Computed values

Na3YLu2S6 (C2/m) by DFT-PBEsol → isotropic aggregate V_P 4.597 km/s, transverse sound velocity v_t of the polycrystalline aggregate 2.728 km/s, Debye temperature from elastic constants 323.6 K